{"formula": "Ti at the (10-13)[1-210] symmetric tilt grain boundary in hcp Ru", "case": "most stable site, one solute atom per 0.67 nm²", "xc": "r2SCAN", "shortest Ti–Ru interatomic distance involving the solute [Å]": 2.71, "Bader charge of the Ti solute [e]": 1.47, "site volume of the Ti solute from Voronoi tessellation [Å^3]": 15.0}